Computed values

The etch step *GaCl + HCl(g) → *GaCl-Cl + H (on 1 P), where Cl is shared with Ga (HCl splitting its H-Cl bond; once the site has reacted with 1 HCl) on clean GaP(110) surface (1.25 nm² supercell) was studied in r2SCAN+rVV10 (remark: not checked against measurements; a higher saddle may lie on the way; the saddle covers only a later part of the step; the saddle covers only part of the step), where its energy barrier for the back reaction equals 0.05 eV.
Within HISS, a Si dangling bond (backed by three Si, a centre of the Pb family) near the interface of SiO$_2$/Si(001) interface (model 3) (0.9 Å into the Si from interface 1, total charge 0, reaction: Si-H + HF → Si-F + H2) (remark: one path at one site in one model; the products have a lower arrangement; not checked against measurements) is found to have a barrier height for the reverse reaction of 2.11 eV and a ΔE = E$_{final}$ − E$_{initial}$ of -0.34 eV.
The etch step (*O)3SiF + HF(g) + NH3(g) → (*O)2SiF2 + *OH + NH3(g) (HF breaking the Si-O back bond, with NH3 as the proton's relay) on α-cristobalite SiO$_2$(101) with a surface fluorine density of 4.9 nm⁻² (cell area 1.63 nm²) was studied in HSE06-D3(BJ)//r2SCAN+rVV10 (remark: r2SCAN+rVV10 missed its lab check on barriers; a higher saddle may lie on the way; the saddle covers only a later part of the step; the saddle covers only part of the step), where its energy barrier for the back reaction from the adsorbed product complex equals 0.49 eV.
Within r2SCAN+rVV10, an O vacancy close to the SiO$_2$/GaN interface for the two polar orientations of GaN (1.1 Å into the amorphous SiO2 from interface 2, the N face, (000-1), of GaN against SiO2, total charge 0, reaction: Si-Si + H2O → Si-OH + H-Si) (remark: one path at one site in one model; an end point may not be fully relaxed; the path dips below its end; not checked against measurements) is found to have a barrier height for the reverse reaction of 1.56 eV and a ΔE = E$_{final}$ − E$_{initial}$ of 0.42 eV.
Within rev-vdW-DF2//r2SCAN+rVV10, the etch step *HfF + HF(g) → *HfF-F + H (on 1 O), where F is shared with Hf (HF splitting its H-F bond; once the site has reacted with 1 HF) on HfO$_2$($\bar{1}$11) (monoclinic phase, bare surface) (1.31 nm² supercell) (remark: not checked against measurements; a higher saddle may lie on the way; the saddle covers only a later part of the step; the saddle covers only part of the step) is found to have an energy barrier for the back reaction of 0.05 eV.
Within rev-vdW-DF2//r2SCAN+rVV10, the etch step Cl2(g) → 2 Cl (each on 1 Si) (Cl2 breaking its Cl-Cl bond) on bare (11$\bar{2}$0)-oriented 4H-SiC (1.07 nm² supercell) (remark: not checked against measurements; a spin crossing wasn't calculated; its electronic state is in doubt; the path was followed in a higher electronic state; the saddle may be that of another motion) is found to have an energy barrier for the back reaction of 3.13 eV.
a threefold-coordinated Si with two C and one N neighbours and an unpaired dangling bond, near the nitrided SiO2/4H-SiC(11-20) interface (0.6 Å into the 4H-SiC from interface 1, total charge 0, reaction: Si• + H2O → Si-OH + H) was studied in LC-ωPBE (remark: one path at one site in one model; the bonds that change differ from those named; not checked against measurements), where its barrier height for the reverse reaction equals 1.32 eV.
Within r2SCAN+rVV10, the etch step (*N)2(*NH)SiF + Cl(g) → (*N)2SiClF + *NH• (Cl• breaking the Si-N back bond (to *NH), from the Si side) on β-Si$_3$N$_4$(0001) facet functionalized with F at 6.0/nm² and NH at 6.0/nm² (1.50 nm² supercell) (remark: this method missed its lab check on barriers; a higher saddle may lie on the way; a lower path may exist; any barrier to the etchant's arrival is left out; other bonds change too; semilocal DFT tends to lower or remove radicals' barriers; the saddle covers only a later part of the step; the saddle covers only part of the step; the saddle may be that of another motion) is found to have an energy barrier for the back reaction of 0.32 eV.
Within RPBE//r2SCAN+rVV10, the etch step *TaCl2 + *Cl → TaCl3(g) (the Ta is an adatom, and takes Cl from the terrace) on Ta(110) with its terrace covered by 0.8 Cl per nm² (1.23 nm² supercell) (remark: not checked against measurements; a higher saddle may lie on the way; a structure isn't fully relaxed; its electronic state is in doubt; the saddle may be that of another motion) is found to have an energy barrier of the back reaction from the adsorbed products of 0.14 eV.
The reaction AlCl3 → AlCl2* + Cl* (dissociative adsorption) on clean Co(0001) (0.84 nm² supercell) was studied in rev-vdW-DF2//r2SCAN+rVV10 (remark: r2SCAN+rVV10 missed its lab check on barriers; a barrierless path may exist; a higher saddle may lie on the way; other bonds change too; the saddle covers only a later part of the step; the saddle covers only part of the step; the saddle may be that of another motion), where its activation energy for the back reaction equals 0.30 eV.
Within r²SCAN, a Si dangling bond (backed by three O) near the interface of SiO2 on Si0.5Ge0.5(001) strained to Si (3.6 Å into the amorphous SiO2 from interface 2, total charge 0, reaction: Si-H + NH3 → Si-NH2 + H2) (remark: one path at one site in one model; the products have a lower arrangement; not checked against measurements) is found to have a barrier height for the reverse reaction of 1.67 eV.
The etch step (*Ge)GeI3 → *GeI + GeI2(g) (GeI2 leaving; once the site has reacted with 2 HI) on H/Ge(100)-(2×1) with H-Ge-Ge-H dimers (cell area 1.28 nm²) was studied in HSE06-D3(BJ)//r2SCAN+rVV10 with a ωB97M-V cluster correction (remark: r2SCAN+rVV10 missed its lab check on barriers; may include the relief of strain in an etched pit), where its energy barrier for the back reaction from the adsorbed product complex equals 0.36 eV.
The etch step (*Si)GeCl3 → *SiCl + GeCl2(g) (GeCl2 leaving; once the site has reacted with 2 Cl2) on (100) surface of Si$_{0.5}$Ge$_{0.5}$ in the 2×1 reconstruction with one Cl at each end of every dimer (at the Ge that starts bonded to Cl at 2.18, Cl at 2.18, Cl at 2.20, Cl at 2.77 and Si at 2.53 Å, whose 2.18 Å bond breaks, whose 2.53 Å bond breaks, 1.22 nm² cell) was studied in HSE06-D3(BJ)//r2SCAN+rVV10 (remark: r2SCAN+rVV10 missed its lab check on barriers; a lower path may exist; includes the strain of a crowded layer; may include the relief of strain in an etched pit; one random arrangement of the alloy; other bonds change too), where its energy barrier for the back reaction from the adsorbed product complex equals 0.98 eV.
a regular Si-O bond near the interface of monoclinic HfO2(001) on amorphous SiO2 (0.6 Å into the amorphous SiO2 from interface 1, total charge 0, reaction: Si-O + HF → Si-F + H-O) was studied in r²SCAN (remark: one path at one site in one model; the bonds that change differ from those named; an end point may not be fully relaxed; the path dips below its end; not checked against measurements), where its barrier height for the reverse reaction equals 1.01 eV and its ΔE = E$_{final}$ − E$_{initial}$ equals 0.62 eV.
The etch step *AsH2 + *AsH → *As + AsH3(g) (AsH3 forming from AsH2 and a neighbouring AsH; once the site has reacted with 3 HCl) on pristine In$_{0.5}$Ga$_{0.5}$As(110) (cell area 1.46 nm²) was studied in rev-vdW-DF2//r2SCAN+rVV10 (remark: not checked against measurements; a higher saddle may lie on the way; the alloy is an ordered stand-in; the initial surface may have a lower form; the product's form varies between like surfaces; the saddle covers only a later part of the step; the saddle covers only part of the step), where its energy barrier for the back reaction from the adsorbed product complex equals 0.54 eV.
The etch step (*Si)Si(OH)3 + HF(g) → *SiH + SiF(OH)3(g) (HF breaking the last Si-Si back bond; once the site has reacted with 2 H2O) on Si(110), with one H on each top Si atom (1.25 nm² cell) was studied in HSE06-D3(BJ)//r2SCAN+rVV10 (remark: r2SCAN+rVV10 missed its lab check on barriers; may include the relief of strain in an etched pit), where its energy barrier for the back reaction from the adsorbed product complex equals 4.19 eV.